Task: estimate the r²SCAN+rVV10 result for C16H10CuN12 (space group P-1).
Answer: effective mass of holes at 7° to the a-axis 7.8 mₑ, hole mass mh at 28 degrees from [01−1] 31 mₑ and hole mass mh at 12 degrees from [111] 36 mₑ

Q: What does DFT-r2SCAN give for BaO3 (space group Aea2)?
A: The formation energy from the elements is -1.5 eV/atom.

Q: What does DFT-r2SCAN give for Ti2WZn (space group P4/mmm)?
A: The orbital-resolved DOS at EF for Ti 3d (eV⁻¹ per Ti atom) is 1.19, the orbital-resolved DOS at EF for W 5d (eV⁻¹ per W atom) is 0.67 and the orbital-resolved DOS at EF for Zn 3d (eV⁻¹ per Zn atom) is 0.034.

Q: What does DFT-r2SCAN give for Zr4SbN2S (space group P-6m2)?
A: The nearest-neighbour Zr–N distance is 2.30 Å, the nearest-neighbour Zr–S distance is 2.69 Å and the nearest-neighbour Zr–Sb distance is 2.96 Å.

Task: estimate the r²SCAN+rVV10 result for Sr3UPu2P6 (space group C2/m).
Answer: total DOS at the Fermi energy calculated with SOC 0.74 per eV per atom

Q: What does DFT-r2SCAN give for La2Co4Ge3Sb (space group P4mm)?
A: The avg. Bader vol. (La) is 21.4 Å³, the avg. Bader vol. (Co) is 14.3 Å³, the avg. Bader vol. (Ge) is 19.0 Å³ and the avg. Bader vol. (Sb) is 25.0 Å³.

Q: What does DFT-HSE06 give for K2Np3VO12 (space group C2/m)?
A: The computed minimum direct band gap is 2.67 eV.

Q: What does r²SCAN+rVV10 shifted to the HSE06 gap give for xenon tetrafluoride (space group P21/c)?
A: The direct absorption onset at α = 1 μm⁻¹ is 5.18 eV, the computed absorption onset relative to the band gap is 0.28 eV, the direct absorption onset at α = 10 μm⁻¹ is 5.50 eV, the optical absorption coefficient for vertical transitions at a wavelength of 589 nm is 0.00 per μm and the limiting efficiency of a 0.5-micrometre-thick solar cell based on the direct absorption spectrum is 0.0 %.

Q: What does r²SCAN+rVV10 give for C14H12CoN4O2 (space group C2/c)?
A: The net spin moment is 0.1 Bohr magnetons per atom.

Task: estimate the DFT-r2SCAN result for ScMgNiPt (space group F-43m).
Answer: imaginary part of the interband dielectric function at 0.5 eV 93, imaginary part of the interband dielectric function at 0.75 eV 24, imaginary part of the interband dielectric function at 1 eV 16, imaginary part of the interband dielectric function at 1.25 eV 9.3, imaginary part of the interband dielectric function at 1.5 eV 7.2 and imaginary part of the interband dielectric function at 2 eV 8.1

Task: estimate the DFT-r2SCAN result for Y4Au3Sn (space group Pmm2).
Answer: computed SOC-corrected band gap 0.00 eV

Q: What does r²SCAN+rVV10 give for Y5AsTe4 (space group I4/mmm)?
A: The orbital-resolved DOS at EF for Y 4d (eV⁻¹ per Y atom) is 0.66, the orbital-resolved DOS at EF for As 4s (eV⁻¹ per As atom) is 0.004, the orbital-resolved DOS at EF for As 4p (eV⁻¹ per As atom) is 0.053, the orbital-resolved DOS at EF for Te 5s (eV⁻¹ per Te atom) is 0.006 and the orbital-resolved DOS at EF for Te 5p (eV⁻¹ per Te atom) is 0.084.